Calculated properties

ZrN (Fm-3m), under a constant hydrostatic tension of 2 GPa, in tension along [111], other stresses relaxed, stress and strain counted from the hydrostatic state | DFT-r2SCAN (remark: past the first instability in r2SCAN) | [1-10] lateral strain at a longitudinal tensile strain of 20%: -3.6 % | [1-10] lateral strain at a longitudinal tensile strain of 22.5%: -3.7 % | [1-10] lateral strain at a longitudinal tensile strain of 25%: -3.8 % | [1-10] lateral strain at a longitudinal tensile strain of 27.5%: -3.9 % | [1-10] lateral strain at a longitudinal tensile strain of 30%: -4.0 % | [1-10] lateral strain at a longitudinal tensile strain of 32.5%: -4.0 %
aqueous oxidation of the Si-Sb bond of SiF3-SbH2 (a cluster model of antimony-doped silicon) by H2O2, 3 more waters included explicitly, 1 mol dm⁻³ etchant, oxidation proceeds stepwise | ωB97M-V/C-PCM//B3LYP-D4 (remark: this method missed its lab check) | ΔG‡(25 °C, largest rise from reactants or any earlier minimum): 61.1 kJ/mol | common logarithm of the transition-state theory (TST) rate per bond per second in 1 molar etchant at 25 °C: 2.1
3C-silicon carbide, Ga incorporated on the C sublattice, q = +1, 2 unpaired spins | DFT-r2SCAN (remark: rough, as its electronic state depends on the k-points) | Ga off-site displacement Δr: 0.06 Å
surface Co(CH$_2$CHCH$_2$)(CO)$_3$ splitting into Co(CH$_2$CHCH$_2$)(CO)$_2$ and CO, all adsorbed, on Co/Si-terminated CoSi(100) precovered with 5.1 CH$_3$ per nm², surface cell area 1.56 nm² | rev-vdW-DF2 | TS Co···C distance (bond cleavage): 2.52 Å | ν‡ (magnitude of the imaginary frequency, fixed slab): 151 1/cm | net Bader charge of the adsorbate at the transition state: -0.54 e | ZPE correction to E$_a$,fwd: -0.03 eV
hafnon (hafnium silicate), Si–vacancy defect pair (Si$_{Hf}$–V$_{Hf}$), ground-state configuration in each charge state | DFT-r2SCAN (remark: the supercell may bias an open shell's anisotropy; not checked against measurements) | slope of defect formation energy vs. (001) biaxial tensile strain, charge state -1, Fermi level at VBM: 24 meV/% | lowest slope of formation energy vs. tensile strain among defect orientations, uniaxial stress along [100], charge -1, Fermi level at the valence band maximum: -30 meV/% | maximum strain derivative of the defect formation energy over orientations, uniaxial tension along [100], charge state -1, Fermi level at the VBM: 53 meV/%
pristine InP(110) surface, etch step CHF3(g) → CHF2 (on 1 P) + F (on 1 In) (CHF3 breaking its C-F bond), 1.47 nm² surface cell | transition-state theory on HSE06-D3(BJ)//r2SCAN+rVV10 (remark: not checked against measurements) | log10 r (r in s⁻¹ per free site) from the gas phase at 1 Torr, 25 °C: -18.4 | log10 r (r in s⁻¹ per free site) from the gas phase at 1 Torr, 250 °C: -9.8 | log10 r (r in s⁻¹ per free site) from the gas phase at 1 Torr, 600 °C: -4.9 | base-10 logarithm of the forward rate constant in s⁻¹ at 25 °C, with the adsorbed state as the initial state: -13.0 | base-10 logarithm of the forward rate constant in s⁻¹ at 250 °C, with the adsorbed state as the initial state: -2.4 | base-10 logarithm of the forward rate constant in s⁻¹ at 600 °C, with the adsorbed state as the initial state: 3.2
monoclinic hafnia, Ba–Ti defect pair (Ba$_{Hf}$–Ti$_{Hf}$), charge -3, spin 1/2, about C1 symmetry, nucleus: O with 3 Hf at 2.00 to 2.18 Å, 2.96 Å from the atom with the most spin | PBEsol on HSE06 geometries | isotropic part of the ¹⁷O hyperfine tensor: -6.03 MHz | ¹⁷O anisotropic HFCC A$_{aniso}$ (A∥ = A$_{iso}$ + 2A_aniso): -1.20 MHz | ¹⁷O C$_Q$: 2.75 MHz | integrated spin magnetization in the atom's Voronoi volume: 0.009 electrons
baddeleyite (zirconium dioxide), Au incorporated on the Zr sublattice, μ$_{tot}$(q = -2) = 1 μB, μ$_{tot}$(q = -3) = 0 μB, q = -3 in a metastable atomic configuration | DFT-HSE06 | configuration coordinate displacement ΔQ for the -2/-3 transition: 4.75 amu^½ Å | maximum ionic displacement between the -2 and -3 charge states: 0.38 Å
ordered In$_{0.125}$Al$_{0.875}$N (No. 8), Ir incorporated on the In sublattice, ordered compound, μ$_i$ set to the pure elements | DFT-HSE06 (remark: a hybrid suits this metal reservoir poorly; not checked against measurements) | formation energy with the Fermi level at midgap: 3.76 eV | equilibrium charge state for a mid-gap Fermi level: 1 e | formation energy at the VBM for charge state +2: -0.11 eV | formation energy at the VBM for charge state +1: 1.49 eV | formation energy at the VBM for charge state 0: 3.80 eV | formation energy at the VBM for charge state -1: 6.80 eV
gas-phase dissociation Pt(CO)3(CNMe) → Pt(CO)3 + CNMe, CNMe: methyl isocyanide | ωB97M-V//ωB97X-D3(BJ) (remark: not checked against measurements) | BDE at 0 K: 0.78 eV
water-induced splitting of the Si–N linkage of SiF$_3$-NHSiH$_3$ (a molecular model of silicon nitride) in aqueous media, associative reaction in pure water with 2 more waters included explicitly | LC-ωPBE-D3(BJ)/SMD//B3LYP-D4 (remark: this method missed its lab check; ωB97M-V's Si-N barriers are far below those from measured etch rates) | ΔG‡(25 °C, largest rise from reactants or any earlier minimum): 44.5 kJ/mol | per-bond log10 TST rate (rate in s⁻¹) in water alone at T = 25 °C: 5.0
gaseous Mg(NH2)(NHtBu), name: amido(tert-butylamido)magnesium | ωB97M-V//ωB97X-D3(BJ) | Mg-centred 3s character of the orbital holding the additional electron in the structurally relaxed anion: 51 % | N-centred 2s character of the orbital holding the additional electron in the structurally relaxed anion: 6 % | fraction of the excess-electron orbital not spanned by the occupied free-atom shells at the anion equilibrium geometry: 38 % | root-mean-square orbital radius r$_{rms}$ of the excess electron (relaxed anion): 2.9 Å